Computed values

formula, space group, case, functional, remark, result
trigonal S3SeSnTi, "P3m1, no. 156", -, PET-OMat-S+D3(BJ) (machine-learned potential), -, ΔH_f -0.87 eV/atom
orthorhombic CoFeNiPt, "Pmmm, no. 47", at 4.5 GPa, MACE-MPA-0 (machine-learned potential), -, mean atomic volume 12.3 Å³/atom
orthorhombic NbP2Ta, "Pmm2, no. 25", "+1.6% uniaxial strain along [010], other dimensions held", GGA-PBE, doubtful, mean Fermi velocity ⟨v_F⟩ 3.273 10⁵ m/s
orthorhombic Co8CuNbTi2, "Pmm2, no. 25", +1% biaxial strain in the (001) plane, GGA-PBEsol, -, mean atomic volume 11.7 Å³/atom